First-principles data

AlAs2In4Sb3 (space group No. 44) was studied in HSE, where its calculated energy band gap equals 0.46 eV. CoMn2O6 (space group No. 12) was studied in r2SCAN+rVV10 (remark: not the ground state), where its calculated energy band gap equals 0.58 eV. Cs2TeCl4Br2 (space group I4/mmm) was studied in HSE, where its calculated energy band gap equals 3.08 eV. Within HSE, NbV5W4 (110) (space group No. 123) (6.5 Å thick film) is found to have a calculated energy band gap of 0.00 eV.